baddeleyite-type HfO2, complex of a nitrogen-on-oxygen substitution and a tin-on-hafnium substitution, charge +2, spin 1/2, on the O site with 3 Hf at a mean 2.08 Å, about C1 symmetry, nucleus: O with 1 N at 1.39 Å and 3 Hf at 2.25 to 2.28 Å, 1.39 Å from the atom with the most spin | PBEsol on HSE06 geometries | isotropic ¹⁷O hyperfine constant A_iso: -6.59 MHz | ¹⁷O dipolar hyperfine coupling T (A∥ = a_iso + 2T): -22.2 MHz | ¹⁷O NQCC: -10.6 MHz | Voronoi spin population of the atom: 0.127 electrons
monoclinic ZrO2 (#14), complex of a nitrogen-on-oxygen substitution and a nitrogen-on-oxygen substitution, charge -1, spin 1/2, on the O site with 4 Zr at a mean 2.21 Å and the O site with 4 Zr at a mean 2.21 Å, about Ci symmetry, nucleus: O with 3 Zr at 2.05 to 2.17 Å, 3.01 Å from the atom with the most spin, mean of 2 alike | DD-PBE0 on HSE06 geometries (remark: this charge is never the stable one) | isotropic ¹⁷O hyperfine constant A_iso: -1.73 MHz | ¹⁷O dipolar hyperfine coupling T (A∥ = a_iso + 2T): -1.89 MHz | ¹⁷O NQCC: -0.62 MHz | Voronoi spin population of the atom: 0.012 electrons
corundum (Al2O3), complex of a calcium-on-aluminum substitution and a hafnium-on-aluminum substitution, charge +1, spin 1/2, about C1 symmetry, nucleus: O with 4 Al at 1.84 to 1.98 Å, 2.79 Å from the atom with the most spin | HSE06 | isotropic ¹⁷O hyperfine constant A_iso: -3.47 MHz | ¹⁷O dipolar hyperfine coupling T (A∥ = a_iso + 2T): -4.26 MHz | ¹⁷O NQCC: 2.15 MHz | EFG asymmetry parameter η: 0.69 | Voronoi spin population of the atom: 0.023 electrons | s-orbital spin population in the atom's PAW sphere: 0.001 electrons
β-Ga2O3, complex of a carbon-on-oxygen substitution and an iron-on-gallium substitution, charge +3, spin 2, on the Ga site with 6 O at a mean 2.00 Å and the O site with 3 Ga at a mean 1.87 Å, about Cs symmetry, nucleus: O with 3 Ga at 1.93 to 2.03 Å and 1 Fe at 1.97 Å, 1.97 Å from the atom with the most spin, mean of 2 alike | DD-PBE0 on HSE06 geometries | isotropic ¹⁷O hyperfine constant A_iso: -8.17 MHz | ¹⁷O dipolar hyperfine coupling T (A∥ = a_iso + 2T): -1.55 MHz | Voronoi spin population of the atom: 0.070 electrons